Calculated properties

crystal, space group, system, method, calculated band gap [eV]
AlZnPd2Sr, "I-4m2, tetragonal", -, DFT-HSE06, 0.0
InHf4C2Sb, "P-6m2, hexagonal", 2.5 GPa, DFT-HSE06, 0.0
Y3LaSi4, "Cm, monoclinic", "Cm ordering, 39% unlike pairs", DFT-HSE06, 0.0
ZrSeTe, "P21/m, monoclinic", -, TM, 0.0
Sn2BiKO6, "R3, rhombohedral", -, DFT (LDA), 1.8
MoSi2-type PdTi2, -, -, DFT-r2SCAN, 0.0
Pt5Ru, "C2/m, monoclinic", 16 GPa, DFT-HSE06, 0.0
Nb2SbO7F, Cmmm, +3% biaxial strain in the (001) plane, TASK, 2.2
Ni4InCo, "Pm, monoclinic", -, DFT-PBEsol, 0.0
Ni3PtFe, "Imm2, orthorhombic", same cell size and shape as FeCoNi3, DFT-PBEsol, 0.0
CoFeB2, "Amm2, orthorhombic", under biaxial strain of +2% in the (100) plane, optB86b-vdW, 0.0
CsKNa2Te2, I-4m2, -, DD-RSH-CAM, 3.4